| compound | case | functional | remark | result |
|---|---|---|---|---|
| splitting of CCC(C)O* into co-products CCO* and C2* on the (110) face of molybdenum | - | harmonic transition-state theory on rev-vdW-DF2 | this method missed its lab check on barriers | log10 of the forward rate constant in s⁻¹ (200 °C) 9.1; log10 of the forward rate constant in s⁻¹ (300 °C) 10.0; log10 of the forward rate constant in s⁻¹ (400 °C) 10.6; log10 of the backward rate constant in s⁻¹ (300 °C, per site at unit coverages) 2.0 |
| transfer of one hydrogen atom from CH$_3$CH$_2$OH* to the surface, leaving CH$_3$CH$_2$O*, on Ru(0001) initially covered with 1.9 EtCp groups/nm² | 1.59 nm² cell | harmonic transition-state theory on RPBE//rev-vdW-DF2 | the reactant is unbound in this method, so this means little | log10 of the forward rate constant in s⁻¹ (200 °C) 10.5; log10 of the forward rate constant in s⁻¹ (300 °C) 11.0; log10 of the forward rate constant in s⁻¹ (400 °C) 11.4 |